{"compound": "ordered Zr0.5Ti0.5Te3", "space_group": "Pm", "method": "PET-MAD-S 1.6 (machine-learned potential)", "remark": "doubtful: it includes the strain energy of another functional's geometry", "energy of mixing from ZrTe3 and TiTe3 in the P21/m structure [meV/atom]": 5.629}
{"compound": "Tl2Y2SSe3", "space_group": "P3m1", "method": "rMGGAC", "mean electron effective mass [m_e]": 0.48}
{"compound": "ordered Mg0.75Hg0.25S", "space_group": "P-43m", "system": "under biaxial strain of +1% in the (110) plane", "method": "r²SCAN", "density [g/cm³]": 3.520, "mean distance to the nearest neighbour [Å]": 2.471, "shortest distance from S to its first shell of neighbours [Å]": 2.456, "longest distance from S to its first shell of neighbours [Å]": 2.575, "strain normal to the (110) plane [%]": -0.917}
{"compound": "Ca2NF", "space_group": "Fd-3m", "method": "r²SCAN", "highest zone-centre vibration of the computed cell [cm⁻¹]": 540.8}